First-principles data

alpha-BiNbO4, +3% shear deformation between [100] and [010]
functional: PBEsol
hole mass (harmonic mean over directions): 2.393 m_e
energy relative to the unstrained cell: 1.044 meV/atom
shear stress: 0.804 GPa